Calculated properties

(10-12) twin-boundary diffusion of interstitial H in WC-type TaN; RPBE (remark: not checked against measurements); point-defect segregation energy from bulk TaN (negative if exothermic) -1.22 eV